Computed values

| Formula | Symmetry | System | Theory | Change in defect formation energy at -1.5% volumetric strain under hydrostatic deformation, charge state 0 [meV] | Change in defect formation energy at +1.5% volumetric strain under hydrostatic deformation, charge state 0 [meV] | ΔE_f at -2% biaxial strain in the (001) plane, lowest-energy defect orientation, q = 0 [meV] | ΔE_f at +2% biaxial strain in the (001) plane, lowest-energy defect orientation, q = 0 [meV] | ΔE_form (-1% strain, uniaxial stress ∥ [110], q = 0, most stable orientation) [meV] | ΔE_form (+1% strain, uniaxial stress ∥ [110], q = 0, most stable orientation) [meV] |
|---|---|---|---|---|---|---|---|---|---|
| diamond cubic silicon | Fd-3m | substitutional magnesium, in its lowest form at each charge | HSE06 | 107 | -108 | 53 | -264 | 10 | -94 |